DFT results

Compound & Space group & Method & Effective mass of holes in the a–b plane [mₑ] & Hole effective mass along the c axis [mₑ] \\
\hline
Mn3Mg2O8 & R-3m, no. 166 & r²SCAN+U & 2.2 & 7.5 \\